Relaxed structures from a DFT study of these cases:
- C on As's site with added H near the interface of Al2O3 on As-terminated In0.5Ga0.5As(001)
- C on As's site near the interface of Al2O3 on As-terminated In0.5Ga0.5As(001)

They can include metastable forms and reference structures, such as a clean host or a free molecule. Learned potentials proposed many of the starting structures, and made any amorphous part.

A periodic cell (Al58As55CGa24H5In24O81, charge -1, net moment 1 μB), relaxed in r2SCAN:
248
Lattice="11.849 0 0 0 11.7451 0 -0.5169 -0.4714 31.2563" pbc="T T T"
As 4.052 4.742 0.132
As 0.991 0.686 0.259
As 8.182 7.669 0.284
As 8.429 1.823 0.387
As 10.666 4.747 0.414
H 5.259 5.633 0.369
As 0.667 6.438 0.494
As 3.56 9.354 0.621
As 9.714 9.588 0.657
In 5.98 2.73 1.315
In 5.88 8.686 1.547
In 11.818 2.679 1.597
Ga 2.763 11.468 1.621
Ga 8.754 11.617 1.815
Ga 2.656 5.71 1.878
Ga 9.049 5.845 1.891
In 11.787 8.543 1.905
As 4.276 1.32 2.931
As 7.417 4.273 3.026
As 4.259 7.156 3.171
As 7.357 10.11 3.232
As 10.231 1.292 3.251
As 1.487 4.077 3.281
As 1.497 10.088 3.308
As 10.204 7.219 3.522
Ga 2.975 2.696 4.612
Ga 8.763 2.782 4.571
In 5.811 5.635 4.62
In 5.739 11.638 4.6
Ga 2.908 8.603 4.678
In -0.048 5.59 4.78
Ga 8.728 8.687 4.781
In 11.746 11.551 4.762
As 1.574 1.276 6.149
As 7.393 1.319 6.083
As 4.259 4.171 6.149
As 4.224 10.127 6.146
As 10.098 4.184 6.173
As 1.539 7.144 6.169
As 7.349 7.158 6.156
As 10.119 10.119 6.228
In -0.079 2.732 7.594
In 5.828 2.722 7.641
Ga 2.885 5.662 7.59
Ga 8.751 5.713 7.597
In -0.091 8.611 7.624
In 5.8 8.656 7.641
Ga 2.875 11.556 7.647
Ga 8.75 11.627 7.591
As 4.23 1.269 9.148
As 10.137 1.293 9.076
As 1.526 4.21 9.078
As 7.394 4.252 9.09
As 4.203 7.139 9.083
As 10.117 7.169 9.091
As 1.492 10.094 9.112
As 7.385 10.189 9.088
Ga 8.752 2.764 10.504
In -0.102 5.675 10.503
Ga 8.775 8.733 10.502
Ga 2.88 2.762 10.594
In 5.74 5.648 10.575
Ga 2.841 8.586 10.556
In -0.117 11.577 10.559
In 5.837 -0.136 10.675
As 7.32 7.261 11.926
As 1.435 1.354 12.03
As 10.185 4.135 12.001
As 1.436 7.128 12.025
As 4.244 10.012 12.022
As 10.13 10.141 12.05
As 7.404 1.45 12.104
As 4.241 4.17 12.154
Ga 9.016 5.967 13.018
Ga 2.856 -0.183 13.331
Ga 8.811 -0.028 13.48
Ga 2.746 5.619 13.498
In -0.13 8.628 13.504
In 5.782 8.587 13.649
In -0.12 2.739 13.677
In 5.976 2.942 13.821
H 7.767 4.836 14.712
As 4.214 1.23 14.809
As 1.471 10.216 14.838
As 9.998 7.086 14.887
As 7.444 10.253 14.881
As 4.11 6.973 14.982
As 10.06 1.366 15.174
As 1.446 4.202 15.186
C 7.157 4.142 15.32
Ga 2.889 8.754 16.246
Ga 8.381 2.957 16.338
Ga 8.759 8.741 16.309
In 5.627 11.461 16.396
Ga 2.813 2.416 16.457
In 5.755 5.452 16.494
In 11.531 5.691 16.526
In -0.123 11.489 16.613
As 0.756 7.917 17.473
As 6.618 7.854 17.476
H 8.46 0.338 17.714
As 2.086 0.502 17.817
As 7.297 1.304 17.782
As 4.539 3.429 17.848
As 4.678 9.478 17.835
As 10.635 9.405 17.893
As 9.898 4.499 18.246
H 1.077 7.651 18.931
Al 2.953 3.986 19.441
O 9.606 -0.239 19.737
O 1.354 4.699 19.736
Al -0.227 3.781 19.848
O 6.855 5.921 19.842
O -0.039 1.991 19.949
Al 6.896 7.868 19.894
Al 8.614 5.741 19.986
Al 1.531 1.084 20.088
Al 7.45 1.758 20.198
O 6.915 9.65 20.152
O 4.537 0.4 20.288
O 8.743 7.522 20.411
Al 10.379 1.069 20.498
O 9.109 2.35 20.528
O 3.779 5.207 20.542
Al 8.321 10.685 20.508
O 2.69 2.524 20.647
Al 5.627 10.87 20.645
Al 4.486 2.038 20.664
O 6.111 2.833 20.693
Al 5.439 5.781 20.875
O 7.131 0.185 20.978
Al 2.089 5.884 21.027
O 5.421 7.553 21.069
O 1.092 -0.082 21.296
O 2.599 7.562 21.395
O 11.107 3.891 21.582
O 8.709 4.989 21.62
O 0.35 6.427 21.583
Al 9.812 8.276 21.674
O -0.342 8.928 21.842
O 9.092 9.902 21.891
Al 9.297 3.347 22.021
Al 4.114 8.354 22
O 4.71 10.075 22.009
O 10.463 0.768 22.28
O 4.391 2.702 22.443
Al 6.146 3.356 22.449
O 6.197 5.161 22.403
Al 1.047 7.888 22.38
Al 0.605 10.436 22.382
O 1.952 4.794 22.478
Al 0.149 5.021 22.61
O 7.765 2.58 22.663
Al 2.689 3.221 22.697
Al 7.882 5.93 22.933
O 9.262 7.192 22.998
O 1.894 9.432 23.032
Al 9.685 10.895 23.234
Al 11.382 1.878 23.326
O 1.209 2.462 23.28
Al 4.759 11.015 23.579
O 10.068 3.027 23.674
O 4.075 7.744 23.702
O 5.849 0.778 23.755
O 11.364 10.758 23.829
O 8.438 0.085 24.043
O 3.496 0.554 24.105
Al 7.413 1.535 24.056
O 1.209 7.314 24.068
O 7.057 7.117 24.194
O 6.08 3.167 24.3
O 11.394 5.207 24.29
Al 4.603 1.975 24.448
O 8.267 4.884 24.402
O 6.102 10.051 24.368
O 9.01 9.488 24.527
O 3.204 3.332 24.589
Al 8.763 7.765 24.62
Al 2.549 8.59 24.554
Al 5.368 7.199 24.767
O 3.729 10 24.835
Al 9.923 4.319 24.896
O -0.049 1.432 24.995
Al 7.674 10.499 24.978
Al 6.651 4.603 25.142
Al 1.494 2.435 25.176
O 5.108 5.494 25.275
Al 0.797 6.08 25.295
Al -0.167 -0.247 25.402
Al 2.981 -0.261 25.658
Al 3.572 4.646 25.795
O 7.805 1.665 25.881
O 2.465 5.948 25.903
O 1.321 10.783 25.937
O 9.505 7.015 25.966
Al 5.279 9.875 25.984
O 0.94 3.757 26.18
O 2.419 1.35 26.253
O 4.905 2.03 26.284
O 5.297 8.114 26.287
O 2.197 8.48 26.309
O 9.814 3.47 26.438
O 10.281 0.077 26.477
Al 9.46 1.685 26.618
O 7.06 10.275 26.606
O 6.8 4.08 26.788
O 0.264 6.743 26.848
Al 6.499 2.324 26.908
O 4.382 11.158 26.853
Al 10.57 7.57 27.22
O 11.111 9.276 27.248
Al 1.105 9.595 27.342
O 3.407 3.899 27.44
Al 3.427 2.081 27.525
Al 2.104 7.018 27.452
Al 1.078 3.714 27.93
Al 5.184 7.65 28.023
Al 10.577 10.842 27.983
O 3.794 6.583 28.206
Al 9.655 3.734 28.306
Al 7.637 10.059 28.277
O 9.31 1.969 28.371
Al 6.722 4.881 28.361
O 6.565 6.617 28.409
O 8.348 8.507 28.414
O 0.415 11.16 28.37
O 6.823 2.099 28.615
O 1.775 2.161 28.583
O 11.322 4.139 28.647
O 1.624 5.371 28.648
Al 4.705 11.266 28.625
O 1.736 8.477 28.653
O 4.682 9.197 28.737
O 9.005 11.143 28.7
O 8.435 4.946 28.766
O 10.324 6.79 28.817
O 4.376 1.377 28.868
Al 3.559 4.973 28.97
O 6.493 11.229 29.014
Al 8.417 6.889 29.098
O 5.328 4.188 29.161
O 2.932 11.054 29.151
Al 1.512 0.484 29.344
Al 7.975 0.83 29.285
Al -0.118 5.756 29.35
Al 3.045 9.293 29.565
Al 5.461 2.47 29.778
H 9.576 9.386 30.482

A periodic cell (Al58As55CGa24H5In24O81, charge -2), relaxed in r2SCAN:
248
Lattice="11.849 0 0 0 11.7451 0 -0.5169 -0.4714 31.2563" pbc="T T T"
As 0.954 0.749 0.224
As 7.936 2.075 0.218
As 4.137 4.701 0.191
As 8.118 7.725 0.255
As 10.644 4.811 0.392
H 5.242 5.726 0.392
As 0.662 6.486 0.477
As 3.479 9.354 0.628
As 9.602 9.688 0.639
In 11.806 2.748 1.582
In 5.794 8.706 1.572
Ga 2.658 11.463 1.616
Ga 8.524 -0.004 1.744
In 5.727 2.935 1.687
Ga 2.622 5.701 1.896
Ga 9.008 5.919 1.862
In 11.694 8.591 1.892
As 4.119 1.294 3.027
As 10.087 1.367 3.119
As 7.393 4.401 3.131
As 4.184 7.173 3.19
As 7.262 10.162 3.219
As 1.426 4.109 3.31
As 1.397 10.12 3.312
As 10.14 7.262 3.522
Ga 8.7 2.806 4.608
Ga 2.858 2.714 4.699
In 5.716 5.704 4.717
Ga 2.812 8.626 4.698
In 11.591 11.603 4.697
In 5.668 11.651 4.669
In 11.727 5.629 4.808
Ga 8.656 8.727 4.791
As 1.431 1.281 6.147
As 7.339 1.333 6.113
As 4.181 4.183 6.194
As 10.038 4.199 6.186
As 1.466 7.168 6.194
As 7.288 7.21 6.189
As 4.138 10.133 6.165
As 10.047 10.151 6.227
Ga 2.804 5.683 7.649
Ga 8.674 5.715 7.636
In 5.787 2.753 7.691
In 11.698 2.757 7.655
In 11.676 8.634 7.665
In 5.722 8.685 7.697
Ga 2.773 11.572 7.659
Ga 8.679 11.611 7.656
As 4.16 1.284 9.128
As 10.079 1.291 9.098
As 1.432 4.253 9.123
As 7.343 4.268 9.144
As 4.138 7.155 9.115
As 10.047 7.16 9.104
As 1.426 10.107 9.129
As 7.341 10.141 9.151
Ga 2.835 2.801 10.601
Ga 8.745 2.771 10.571
In 5.711 5.723 10.649
In 11.62 5.68 10.608
Ga 2.771 8.6 10.607
Ga 8.685 8.614 10.628
In -0.172 11.583 10.604
In 5.752 -0.154 10.667
As 1.433 1.362 12.013
As 10.085 10.101 12.043
As 7.346 1.407 12.059
As 10.1 4.151 12.091
As 1.361 7.143 12.052
As 7.364 7.097 12.115
As 4.199 10.011 12.05
As 4.167 4.231 12.156
Ga 2.844 -0.146 13.363
Ga 8.759 -0.072 13.448
In -0.091 2.777 13.643
Ga 8.578 5.412 13.604
Ga 2.693 5.689 13.581
In 5.788 8.562 13.647
In 11.622 8.593 13.574
In 5.977 2.992 13.715
As 4.219 1.302 14.816
C 7.503 4.22 14.831
As 1.379 10.286 14.821
As 9.918 7.029 14.906
As 7.44 10.23 14.888
As 4.06 7.089 15.009
As 10.105 1.319 15.06
As 1.438 4.214 15.24
H 6.915 4.882 15.482
Ga 8.493 2.972 16.017
Ga 2.847 8.91 16.253
In 5.707 -0.183 16.372
Ga 8.711 8.672 16.36
Ga 2.818 2.388 16.545
In 11.536 5.776 16.56
In -0.201 11.483 16.64
As 6.476 7.919 17.501
As 0.772 7.996 17.514
H 8.58 0.511 17.597
As 7.406 1.466 17.645
In 4.173 6.267 17.611
As 2.011 0.473 17.822
As 10.586 9.398 17.915
As 4.692 9.686 17.887
As 4.606 3.296 17.953
As 9.953 4.514 18.257
H 1.093 7.753 18.972
Al 2.986 4.021 19.429
O 9.579 -0.215 19.722
O 1.382 4.697 19.769
Al -0.199 3.779 19.852
O 6.887 5.918 19.855
Al 6.897 7.866 19.883
O -0.019 1.985 19.964
Al 8.652 5.744 19.96
Al 1.56 1.08 20.107
Al 7.482 1.789 20.091
O 6.912 9.628 20.217
O 4.464 0.42 20.329
O 8.763 7.522 20.401
Al 10.389 1.071 20.474
Al 4.51 2.096 20.492
O 9.13 2.355 20.512
Al 8.295 10.696 20.487
Al 5.561 10.856 20.528
O 2.663 2.531 20.706
O 6.163 2.854 20.662
O 3.815 5.125 20.666
O 7.088 0.216 20.828
Al 5.473 5.758 20.889
Al 2.119 5.866 21.051
O 5.44 7.523 21.099
O 1.111 -0.091 21.309
O 2.612 7.544 21.425
O 11.143 3.857 21.605
O 8.76 4.987 21.602
O 0.363 6.414 21.609
Al 9.822 8.286 21.647
O -0.325 8.918 21.854
O 9.112 9.919 21.866
Al 9.323 3.34 22.004
Al 4.135 8.34 21.99
O 4.698 10.064 21.973
O 10.48 0.764 22.266
O 4.434 2.696 22.435
Al 6.171 3.331 22.415
O 6.253 5.144 22.424
Al 1.056 7.868 22.401
Al 0.633 10.419 22.375
O 1.96 4.774 22.509
O 7.796 2.578 22.65
Al 2.701 3.177 22.566
Al 0.172 5.004 22.621
Al 7.928 5.922 22.898
O 9.28 7.197 22.983
O 1.902 9.414 23.052
Al 9.732 10.917 23.181
Al 11.418 1.88 23.298
O 1.254 2.426 23.271
Al 4.779 11.009 23.524
O 5.882 0.759 23.735
O 10.089 3.006 23.673
O 4.094 7.746 23.709
O 11.392 10.762 23.818
O 8.455 0.048 23.997
Al 7.455 1.509 24.002
O 3.518 0.538 24.083
O 1.229 7.299 24.103
O 7.088 7.081 24.228
O 6.117 3.157 24.3
O 11.428 5.186 24.311
O 6.116 10.018 24.331
Al 4.616 1.979 24.364
O 8.317 4.885 24.376
O 9.046 9.459 24.526
O 3.226 3.309 24.59
Al 8.804 7.74 24.615
Al 2.577 8.579 24.55
Al 5.39 7.206 24.762
O 3.754 9.995 24.827
Al 9.948 4.304 24.878
Al 7.696 10.461 24.92
O -0.03 1.445 24.993
Al 1.553 2.433 25.146
Al 6.671 4.65 25.059
O 5.112 5.501 25.244
Al 0.832 6.047 25.317
Al -0.127 -0.24 25.378
Al 3.011 -0.267 25.636
O 7.899 1.682 25.798
Al 3.605 4.622 25.765
O 2.502 5.927 25.937
Al 5.299 9.873 25.95
O 1.347 10.768 25.93
O 9.564 6.995 25.961
O 4.931 1.981 26.229
O 0.998 3.738 26.192
O 2.443 1.329 26.256
O 5.317 8.114 26.298
O 2.239 8.464 26.316
O 9.862 3.475 26.435
O 10.328 0.063 26.472
Al 9.528 1.686 26.575
O 7.092 10.279 26.564
Al 6.544 2.353 26.724
O 6.813 4.117 26.719
O 0.312 6.701 26.904
O 4.398 11.128 26.859
Al 10.609 7.554 27.221
O 11.152 9.256 27.263
Al 1.143 9.578 27.33
O 3.512 3.871 27.426
Al 3.507 2.05 27.491
Al 2.163 7.005 27.454
Al 1.114 3.675 27.938
Al 5.214 7.64 28.028
Al 10.624 10.835 27.97
O 3.842 6.549 28.248
Al 7.676 10.043 28.227
Al 9.695 3.724 28.279
Al 6.758 4.859 28.314
O 9.378 1.948 28.353
O 6.892 2.05 28.398
O 6.593 6.594 28.402
O 8.375 8.49 28.384
O 0.461 11.142 28.374
O 1.843 2.147 28.59
O 11.359 4.123 28.65
Al 4.744 11.237 28.618
O 8.465 4.926 28.739
O 1.696 5.298 28.689
O 1.777 8.461 28.654
O 9.042 11.132 28.693
O 10.342 6.776 28.819
O 4.708 9.176 28.772
O 4.445 1.357 28.874
Al 3.621 4.903 28.95
O 6.539 11.201 28.983
Al 8.436 6.874 29.074
Al 7.995 0.83 29.173
O 5.425 4.118 29.195
O 2.975 11.052 29.176
Al 1.554 0.479 29.331
Al -0.073 5.749 29.312
Al 3.066 9.289 29.576
Al 5.664 2.372 29.674
H 9.51 9.421 30.466

A periodic cell (Al58As55CGa24H5In24O81, charge -1, net moment 1 μB), relaxed in r2SCAN:
248
Lattice="11.849 0 0 0 11.7451 0 -0.5169 -0.4714 31.2563" pbc="T T T"
As 0.943 0.736 0.226
As 7.937 2.067 0.235
As 4.133 4.696 0.198
As 8.117 7.726 0.261
As 10.643 4.81 0.401
H 5.24 5.72 0.4
As 0.662 6.483 0.496
As 3.471 9.344 0.63
As 9.601 9.686 0.647
In 11.803 2.74 1.581
In 5.788 8.704 1.573
Ga 2.651 11.453 1.616
In 5.721 2.928 1.696
Ga 8.521 -0.01 1.755
Ga 2.621 5.695 1.907
Ga 9.004 5.916 1.866
In 11.689 8.589 1.901
As 4.11 1.286 3.028
As 10.085 1.364 3.124
As 7.389 4.396 3.133
As 4.181 7.17 3.194
As 7.255 10.155 3.223
As 1.42 4.099 3.312
As 1.395 10.115 3.318
As 10.134 7.258 3.527
Ga 8.695 2.802 4.607
Ga 2.852 2.705 4.697
In 5.712 5.699 4.715
Ga 2.808 8.62 4.698
In 5.66 11.646 4.666
In 11.586 11.598 4.696
In 11.721 5.623 4.804
Ga 8.651 8.722 4.79
As 1.427 1.274 6.148
As 7.333 1.328 6.112
As 4.174 4.177 6.19
As 10.032 4.197 6.186
As 1.459 7.162 6.192
As 7.284 7.204 6.188
As 4.133 10.129 6.165
As 10.042 10.147 6.225
In 11.692 2.753 7.644
Ga 2.798 5.677 7.639
Ga 8.668 5.712 7.629
Ga 8.673 11.607 7.647
In 5.778 2.747 7.681
In 11.669 8.628 7.655
In 5.72 8.682 7.687
Ga 2.767 11.566 7.653
As 4.154 1.278 9.125
As 10.072 1.29 9.089
As 1.425 4.247 9.117
As 7.332 4.265 9.136
As 4.133 7.153 9.103
As 10.039 7.16 9.101
As 1.419 10.1 9.125
As 7.337 10.136 9.147
Ga 8.734 2.768 10.55
Ga 2.823 2.793 10.585
In 5.702 5.723 10.631
In 11.613 5.675 10.588
Ga 2.77 8.595 10.587
Ga 8.68 8.614 10.62
In 11.665 11.578 10.587
In 5.747 -0.159 10.654
As 1.422 1.353 12.001
As 7.346 1.398 12.048
As 1.355 7.142 12.034
As 4.194 10.006 12.042
As 10.079 10.1 12.043
As 4.164 4.223 12.14
As 10.08 4.157 12.07
As 7.351 7.094 12.111
Ga 2.84 -0.148 13.344
Ga 8.756 -0.073 13.441
Ga 2.665 5.659 13.533
In -0.132 2.761 13.599
Ga 8.565 5.412 13.585
In -0.219 8.598 13.557
In 5.798 8.579 13.633
In 5.982 2.987 13.686
As 4.212 1.308 14.786
C 7.5 4.217 14.818
As 1.383 10.289 14.818
As 9.921 7.034 14.883
As 7.426 10.247 14.903
As 3.983 7.138 14.957
As 10.097 1.313 15.065
As 1.374 4.234 15.182
H 6.912 4.881 15.468
Ga 8.48 2.963 16.002
Ga 8.774 8.71 16.317
Ga 2.822 8.921 16.274
In 5.666 -0.172 16.377
Ga 2.77 2.481 16.42
In -0.163 -0.232 16.629
In 11.505 5.782 16.556
In 4.563 6.11 17.321
As 0.766 7.991 17.515
As 6.519 7.965 17.516
H 8.513 0.513 17.619
As 7.358 1.494 17.652
As 2.059 0.567 17.79
As 4.56 3.444 17.803
As 10.617 9.432 17.924
As 4.676 9.672 17.89
As 9.949 4.513 18.264
H 1.1 7.733 18.97
Al 2.994 3.962 19.456
O 9.581 -0.2 19.714
O 1.401 4.685 19.758
O 6.891 5.92 19.846
Al -0.196 3.792 19.851
Al 6.911 7.869 19.902
O -0.016 1.995 19.966
Al 8.658 5.746 19.968
Al 1.556 1.085 20.089
Al 7.462 1.803 20.098
O 6.926 9.635 20.207
O 4.466 0.401 20.313
O 8.764 7.526 20.405
Al 10.383 1.087 20.476
O 9.116 2.367 20.515
Al 8.305 10.709 20.487
Al 5.575 10.845 20.538
O 3.821 5.148 20.604
Al 4.5 2.024 20.717
O 2.709 2.527 20.703
O 6.112 2.84 20.687
O 7.086 0.221 20.831
Al 5.477 5.767 20.88
Al 2.126 5.863 21.04
O 5.447 7.532 21.093
O 1.126 -0.091 21.288
O 2.625 7.542 21.407
O 11.144 3.873 21.602
O 8.751 4.992 21.61
O 0.377 6.414 21.596
Al 9.829 8.291 21.652
O -0.316 8.921 21.843
O 9.12 9.926 21.861
Al 9.327 3.35 22.01
Al 4.138 8.345 21.995
O 4.715 10.067 21.981
O 10.484 0.773 22.264
Al 6.185 3.352 22.446
O 6.244 5.154 22.416
Al 1.069 7.875 22.383
Al 0.645 10.425 22.366
O 4.426 2.686 22.481
O 1.974 4.786 22.506
Al 0.177 5.013 22.623
O 7.797 2.584 22.653
Al 2.703 3.205 22.674
Al 7.927 5.931 22.912
O 9.285 7.201 22.985
O 1.923 9.42 23.031
Al 9.736 10.914 23.186
Al 11.409 1.879 23.316
O 1.243 2.434 23.293
Al 4.791 11.003 23.543
O 5.89 0.767 23.735
O 10.092 3.019 23.678
O 4.098 7.744 23.707
O 11.402 10.764 23.808
O 8.465 0.054 24.001
Al 7.466 1.512 24.012
O 3.53 0.538 24.095
O 1.23 7.317 24.086
O 7.09 7.089 24.225
O 6.116 3.169 24.31
O 11.437 5.193 24.313
O 6.129 10.027 24.345
Al 4.63 1.968 24.407
O 8.313 4.887 24.385
Al 2.581 8.586 24.549
O 9.057 9.465 24.522
O 3.222 3.313 24.597
Al 8.81 7.746 24.619
Al 5.392 7.206 24.767
O 3.764 9.992 24.83
Al 9.952 4.315 24.893
Al 7.711 10.468 24.935
O -0.039 1.431 25.003
Al 6.676 4.65 25.091
Al 1.532 2.415 25.182
O 5.113 5.501 25.255
Al 0.822 6.089 25.311
Al -0.133 -0.258 25.385
Al 3.017 -0.276 25.648
O 7.897 1.682 25.806
Al 3.602 4.627 25.785
O 2.484 5.919 25.931
O 1.351 10.759 25.924
O 9.569 6.991 25.958
Al 5.314 9.869 25.964
O 4.937 1.982 26.246
O 0.986 3.71 26.221
O 2.452 1.321 26.266
O 5.324 8.111 26.302
O 2.241 8.457 26.312
O 9.859 3.476 26.445
O 10.321 0.054 26.476
Al 9.531 1.683 26.588
O 7.106 10.272 26.575
O 6.814 4.111 26.742
Al 6.551 2.347 26.752
O 0.306 6.716 26.898
O 4.408 11.125 26.865
Al 10.598 7.557 27.235
O 11.151 9.257 27.263
Al 1.144 9.571 27.331
O 3.513 3.869 27.435
Al 3.502 2.048 27.515
Al 2.154 6.997 27.462
Al 1.107 3.67 27.961
Al 5.211 7.634 28.034
Al 10.628 10.833 27.981
O 3.839 6.54 28.242
Al 7.688 10.033 28.239
Al 9.693 3.719 28.295
Al 6.757 4.858 28.337
O 9.38 1.943 28.363
O 6.897 2.042 28.421
O 6.592 6.594 28.413
O 8.396 8.479 28.375
O 0.468 11.141 28.369
O 1.85 2.142 28.605
Al 4.749 11.229 28.629
O 11.356 4.115 28.672
O 1.688 5.302 28.693
O 1.777 8.457 28.653
O 9.049 11.125 28.709
O 8.465 4.924 28.753
O 10.347 6.769 28.83
O 4.706 9.171 28.774
O 4.451 1.351 28.885
Al 3.621 4.901 28.962
O 6.544 11.188 28.993
Al 8.441 6.87 29.089
Al 7.999 0.819 29.194
O 5.423 4.112 29.208
O 2.978 11.048 29.181
Al 1.555 0.471 29.343
Al -0.079 5.741 29.341
Al 3.064 9.284 29.58
Al 5.664 2.366 29.694
H 9.512 9.421 30.475

A periodic cell (Al58As55CGa24H5In24O81, charge -1, net moment 1 μB), relaxed in r2SCAN:
248
Lattice="11.849 0 0 0 11.7451 0 -0.5169 -0.4714 31.2563" pbc="T T T"
As 0.948 0.73 0.221
As 7.933 2.06 0.224
As 4.134 4.691 0.191
As 8.116 7.718 0.256
As 10.64 4.799 0.399
H 5.243 5.713 0.394
As 0.661 6.472 0.494
As 3.473 9.334 0.62
As 9.6 9.679 0.645
In 11.801 2.73 1.582
In 5.786 8.697 1.574
Ga 2.651 11.441 1.613
In 5.722 2.92 1.694
Ga 8.519 -0.018 1.755
Ga 2.623 5.686 1.905
Ga 9.003 5.907 1.865
In 11.69 8.58 1.899
As 4.11 1.276 3.027
As 10.082 1.355 3.127
As 7.387 4.388 3.136
As 4.181 7.162 3.199
As 7.255 10.146 3.226
As 1.42 4.09 3.312
As 1.396 10.106 3.318
As 10.136 7.248 3.525
Ga 8.693 2.794 4.613
Ga 2.851 2.695 4.698
In 5.711 5.691 4.724
Ga 2.807 8.611 4.706
In 5.66 11.637 4.67
In 11.587 11.587 4.7
In 11.721 5.613 4.807
Ga 8.654 8.712 4.792
As 7.331 1.319 6.12
As 1.426 1.265 6.152
As 4.168 4.167 6.197
As 10.034 4.188 6.195
As 1.455 7.151 6.202
As 7.295 7.191 6.194
As 4.132 10.121 6.173
As 10.042 10.136 6.232
Ga 8.676 5.704 7.649
In 5.775 2.741 7.69
In 11.694 2.743 7.652
Ga 2.789 5.662 7.652
In 11.665 8.615 7.67
In 5.731 8.673 7.685
Ga 2.763 11.558 7.663
Ga 8.674 11.599 7.656
As 4.149 1.273 9.137
As 10.075 1.28 9.1
As 1.41 4.236 9.142
As 7.337 4.25 9.147
As 4.151 7.134 9.094
As 10.047 7.148 9.135
As 1.415 10.091 9.137
As 7.341 10.124 9.158
Ga 2.809 2.778 10.605
Ga 8.745 2.762 10.568
In 5.706 5.705 10.64
In 11.602 5.654 10.648
Ga 2.794 8.581 10.567
Ga 8.679 8.605 10.646
In 11.654 11.563 10.607
In 5.754 -0.161 10.657
As 1.405 1.338 12.027
As 1.427 7.115 12.029
As 4.188 10.008 12.03
As 7.356 1.385 12.059
As 10.014 4.17 12.131
As 7.318 7.102 12.134
As 10.064 10.097 12.082
As 4.171 4.205 12.151
Ga 2.836 -0.169 13.356
Ga 8.731 -0.074 13.499
In -0.159 8.577 13.497
In -0.152 2.771 13.609
Ga 2.737 5.671 13.581
In 5.755 8.593 13.637
In 5.971 2.953 13.693
Ga 8.443 5.427 13.68
As 4.258 1.231 14.789
As 10.025 6.986 14.798
As 1.434 10.207 14.826
C 7.318 4.288 14.943
As 7.418 10.204 14.957
As 10.067 1.347 15.095
As 4.099 7.082 15.084
As 1.411 4.209 15.175
Ga 8.374 2.997 16.032
Ga 8.969 8.704 16.189
In 5.881 5.441 16.269
Ga 2.869 2.487 16.384
Ga 2.823 8.844 16.374
In 11.503 5.71 16.546
In 5.628 11.467 16.469
In -0.119 -0.24 16.582
As 7.223 7.468 17.426
As 0.746 7.922 17.516
H 8.514 0.514 17.605
As 7.323 1.451 17.663
As 2.086 0.596 17.794
As 4.596 3.502 17.772
H 8.32 6.466 17.789
As 10.669 9.443 17.886
As 4.086 10.096 18.083
As 9.958 4.442 18.273
H 1.072 7.685 18.977
Al 3.007 4.013 19.396
O 9.581 -0.227 19.696
O 1.401 4.701 19.731
Al -0.171 3.764 19.84
Al 8.645 5.733 19.941
O 6.867 5.902 19.859
Al 6.915 7.846 19.855
O 0.011 1.965 19.956
O 6.892 9.623 20.045
Al 1.602 1.085 20.111
Al 7.461 1.775 20.097
O 4.444 0.43 20.378
O 8.748 7.51 20.418
Al 8.283 10.677 20.43
Al 10.392 1.062 20.45
O 9.121 2.336 20.507
Al 5.534 10.837 20.487
O 3.81 5.197 20.553
Al 4.51 2.064 20.702
O 2.727 2.566 20.656
O 6.133 2.842 20.684
O 7.07 0.183 20.807
Al 5.462 5.775 20.884
Al 2.111 5.872 21.021
O 5.429 7.548 21.032
O 1.159 -0.089 21.303
O 2.608 7.551 21.386
O 11.155 3.858 21.584
O 8.748 4.978 21.591
O 0.363 6.414 21.586
Al 9.817 8.282 21.65
O -0.33 8.927 21.832
O 9.079 9.909 21.833
Al 9.332 3.338 21.989
Al 4.127 8.351 21.964
O 4.726 10.059 21.96
O 10.498 0.748 22.238
Al 6.195 3.357 22.44
O 6.236 5.163 22.416
Al 1.057 7.876 22.372
Al 0.642 10.426 22.361
O 4.429 2.72 22.465
O 1.977 4.8 22.488
O 7.803 2.58 22.645
Al 0.175 5.008 22.609
Al 2.711 3.226 22.671
Al 7.936 5.923 22.896
O 9.294 7.186 22.984
O 1.917 9.416 23.02
Al 9.726 10.901 23.153
Al 11.421 1.867 23.286
O 1.25 2.445 23.268
Al 4.795 11.01 23.515
O 5.89 0.775 23.714
O 10.101 3.004 23.656
O 4.101 7.74 23.677
O 11.388 10.747 23.796
O 8.469 0.049 23.984
Al 7.469 1.507 24
O 3.533 0.541 24.079
O 1.226 7.315 24.072
O 7.091 7.079 24.214
O 6.12 3.171 24.301
O 11.437 5.184 24.3
O 6.129 10.035 24.326
Al 4.633 1.971 24.396
O 8.319 4.879 24.371
Al 2.581 8.585 24.532
O 9.051 9.456 24.496
O 3.221 3.315 24.586
Al 8.809 7.737 24.613
Al 5.389 7.202 24.747
O 3.764 9.991 24.807
Al 9.956 4.297 24.875
Al 7.713 10.464 24.919
O -0.021 1.413 24.967
Al 6.679 4.655 25.08
Al 1.534 2.408 25.166
O 5.111 5.501 25.245
Al 0.817 6.09 25.297
Al -0.136 -0.268 25.366
Al 3.018 -0.278 25.629
O 7.894 1.674 25.796
Al 3.601 4.626 25.777
O 2.478 5.913 25.917
Al 5.313 9.868 25.943
O 1.351 10.755 25.907
O 9.565 6.993 25.957
O 4.937 1.983 26.233
O 0.981 3.696 26.21
O 2.455 1.317 26.252
O 5.32 8.11 26.282
O 2.244 8.454 26.296
O 9.859 3.465 26.43
O 10.327 0.057 26.465
Al 9.524 1.677 26.581
O 7.109 10.261 26.559
Al 6.55 2.348 26.74
O 6.817 4.112 26.73
O 4.408 11.12 26.848
O 0.304 6.718 26.885
Al 10.598 7.557 27.231
O 11.152 9.258 27.251
Al 1.147 9.57 27.317
O 3.511 3.866 27.425
Al 2.152 6.996 27.447
Al 3.501 2.044 27.503
Al 1.105 3.663 27.949
Al 5.209 7.631 28.015
Al 10.632 10.834 27.97
O 3.838 6.536 28.225
Al 7.691 10.027 28.224
Al 9.692 3.716 28.283
Al 6.756 4.858 28.326
O 9.376 1.94 28.354
O 6.896 2.04 28.409
O 6.592 6.594 28.399
O 8.404 8.475 28.368
O 0.472 11.14 28.358
O 1.851 2.137 28.594
O 1.78 8.456 28.638
Al 4.75 11.225 28.612
O 11.354 4.11 28.661
O 8.466 4.922 28.743
O 1.686 5.296 28.683
O 9.05 11.123 28.693
O 10.351 6.764 28.825
O 4.708 9.166 28.759
O 4.452 1.347 28.871
Al 3.617 4.898 28.952
O 6.546 11.184 28.974
Al 8.443 6.867 29.082
Al 7.995 0.814 29.183
O 5.422 4.111 29.196
O 2.981 11.043 29.17
Al 1.559 0.467 29.335
Al -0.078 5.732 29.338
Al 3.067 9.279 29.569
Al 5.663 2.364 29.684
H 9.51 9.418 30.474
